Relaxed structures from a DFT study of CHCHCC adsorbed on Rh(100)

They can include metastable forms and reference structures, such as a clean host or a free molecule. Learned potentials proposed many of the starting structures, and made any amorphous part.

A slab (C4H2Rh80), relaxed in rev-vdW-DF2 with the first 48 atoms held:
86
Lattice="10.7803 0 0 0 10.7803 0 0 0 25" pbc="T T F"
Rh 0 0 6
Rh 2.695 0 6
Rh 5.39 0 6
Rh 8.085 0 6
Rh 0 2.695 6
Rh 2.695 2.695 6
Rh 5.39 2.695 6
Rh 8.085 2.695 6
Rh 0 5.39 6
Rh 2.695 5.39 6
Rh 5.39 5.39 6
Rh 8.085 5.39 6
Rh 0 8.085 6
Rh 2.695 8.085 6
Rh 5.39 8.085 6
Rh 8.085 8.085 6
Rh 1.347 1.347 7.906
Rh 4.043 1.347 7.906
Rh 6.738 1.347 7.906
Rh 9.433 1.347 7.906
Rh 1.347 4.043 7.906
Rh 4.043 4.043 7.906
Rh 6.738 4.043 7.906
Rh 9.433 4.043 7.906
Rh 1.347 6.738 7.906
Rh 4.043 6.738 7.906
Rh 6.738 6.738 7.906
Rh 9.433 6.738 7.906
Rh 1.347 9.433 7.906
Rh 4.043 9.433 7.906
Rh 6.738 9.433 7.906
Rh 9.433 9.433 7.906
Rh 0 0 9.811
Rh 2.695 0 9.811
Rh 5.39 0 9.811
Rh 8.085 0 9.811
Rh 0 2.695 9.811
Rh 2.695 2.695 9.811
Rh 5.39 2.695 9.811
Rh 8.085 2.695 9.811
Rh 0 5.39 9.811
Rh 2.695 5.39 9.811
Rh 5.39 5.39 9.811
Rh 8.085 5.39 9.811
Rh 0 8.085 9.811
Rh 2.695 8.085 9.811
Rh 5.39 8.085 9.811
Rh 8.085 8.085 9.811
Rh 1.345 1.343 11.73
Rh 4.046 1.335 11.729
Rh 6.737 1.334 11.726
Rh 9.427 1.339 11.733
Rh 1.35 4.037 11.738
Rh 4.044 4.045 11.708
Rh 9.439 4.046 11.734
Rh 6.753 4.069 11.708
Rh 1.347 6.731 11.726
Rh 4.042 6.742 11.738
Rh 6.736 6.746 11.727
Rh 9.432 6.735 11.729
Rh 1.343 9.426 11.73
Rh 6.728 9.433 11.742
Rh 9.427 9.435 11.733
Rh 4.04 9.433 11.751
Rh 8.096 2.694 13.538
Rh 10.752 2.687 13.546
Rh 2.68 8.065 13.55
Rh 2.597 2.67 13.643
Rh 5.498 2.694 13.568
Rh -0.001 5.396 13.556
Rh 8.086 5.398 13.553
Rh -0.001 8.079 13.551
Rh 5.401 8.083 13.56
Rh 8.082 8.084 13.553
Rh 2.682 10.769 13.627
Rh 8.061 10.774 13.56
Rh 10.775 10.768 13.553
Rh 5.343 0.036 13.689
Rh 2.692 5.392 13.663
Rh 5.394 5.399 13.654
C 4.048 4.241 14.621
C 4.154 2.929 15.039
C 3.979 0.439 15.177
C 3.549 1.768 15.584
H 3.899 10.436 15.948
H 2.894 1.863 16.461

A slab (C4H2Rh80), relaxed in rev-vdW-DF2 with the first 48 atoms held:
86
Lattice="10.7803 0 0 0 10.7803 0 0 0 25" pbc="T T F"
Rh 0 0 6
Rh 2.695 0 6
Rh 5.39 0 6
Rh 8.085 0 6
Rh 0 2.695 6
Rh 2.695 2.695 6
Rh 5.39 2.695 6
Rh 8.085 2.695 6
Rh 0 5.39 6
Rh 2.695 5.39 6
Rh 5.39 5.39 6
Rh 8.085 5.39 6
Rh 0 8.085 6
Rh 2.695 8.085 6
Rh 5.39 8.085 6
Rh 8.085 8.085 6
Rh 1.347 1.347 7.906
Rh 4.043 1.347 7.906
Rh 6.738 1.347 7.906
Rh 9.433 1.347 7.906
Rh 1.347 4.043 7.906
Rh 4.043 4.043 7.906
Rh 6.738 4.043 7.906
Rh 9.433 4.043 7.906
Rh 1.347 6.738 7.906
Rh 4.043 6.738 7.906
Rh 6.738 6.738 7.906
Rh 9.433 6.738 7.906
Rh 1.347 9.433 7.906
Rh 4.043 9.433 7.906
Rh 6.738 9.433 7.906
Rh 9.433 9.433 7.906
Rh 0 0 9.811
Rh 2.695 0 9.811
Rh 5.39 0 9.811
Rh 8.085 0 9.811
Rh 0 2.695 9.811
Rh 2.695 2.695 9.811
Rh 5.39 2.695 9.811
Rh 8.085 2.695 9.811
Rh 0 5.39 9.811
Rh 2.695 5.39 9.811
Rh 5.39 5.39 9.811
Rh 8.085 5.39 9.811
Rh 0 8.085 9.811
Rh 2.695 8.085 9.811
Rh 5.39 8.085 9.811
Rh 8.085 8.085 9.811
Rh 1.333 1.349 11.728
Rh 4.024 1.346 11.722
Rh 9.425 1.331 11.74
Rh 6.727 1.35 11.736
Rh 6.741 4.038 11.749
Rh 9.423 4.03 11.723
Rh 1.348 4.06 11.718
Rh 4.038 4.051 11.727
Rh 1.355 6.745 11.713
Rh 4.049 6.736 11.727
Rh 6.744 6.738 11.729
Rh 9.433 6.739 11.736
Rh 1.345 9.431 11.725
Rh 4.045 9.43 11.719
Rh 6.747 9.438 11.74
Rh 9.435 9.427 11.731
Rh 2.667 2.696 13.542
Rh 5.3 2.697 13.538
Rh 0.017 8.085 13.55
Rh 2.702 8.088 13.549
Rh 5.394 8.081 13.549
Rh 0.018 10.762 13.549
Rh 2.69 10.776 13.548
Rh 5.366 10.766 13.542
Rh 0.027 2.662 13.621
Rh 2.707 5.401 13.55
Rh 5.396 5.401 13.556
Rh 8.081 8.092 13.555
Rh 0.055 5.433 13.65
Rh 8.117 5.377 13.67
Rh 8.119 10.754 13.657
Rh 7.862 2.68 13.757
C 9.558 4.36 14.653
C 9.476 3.033 15.069
C 7.985 1.054 15.325
C 8.542 2.254 15.825
H 7.175 0.653 15.957
H 8.099 2.708 16.721
